Computed values

Within PBE, Co3NiSi8 (Pmmm) is found to have an E_form of -0.45 eV atom⁻¹.